First-principles data

Q: What does DD-PBE0 on HSE06 geometries give for the complex formed by cadmium replacing gallium and scandium replacing gallium in wurtzite gallium mononitride (charge 0, spin 1/2, about Cs symmetry, nucleus: Ga with 4 N at 1.94 to 1.95 Å, 4.37 Å from the atom with the most spin, mean of 2 alike) (remark: the isotropic part lacks core polarization)?
A: The isotropic ⁶⁹Ga hyperfine coupling a is -11.4 MHz and the axial ⁶⁹Ga hyperfine coupling b (A∥ = a + 2b) is 0.81 MHz.